- CaGa2Te4 (space group I422): r²SCAN+rVV10 volume 30.9 Å³/atom
- Ag2RuBr6 (space group R-3): r²SCAN+rVV10 volume 26.0 Å³/atom
- Mg3CuGa3 (space group Imm2): r2SCAN volume 17.8 Å³/atom
- Sr7Al12WO24Se2 (space group Cm): HSEsol volume 17.0 Å³/atom
- CdCo7B16O32 (space group C2): r²SCAN+U volume 8.1 Å³/atom
- LaAg40Sb7S32 (space group Cm): r²SCANh volume 21.4 Å³/atom
- BaCuS3 (space group P21/c): r2SCAN volume 24.6 Å³/atom
- BaPd2Bi2 (space group P21/m): r²SCAN+rVV10 volume 26.0 Å³/atom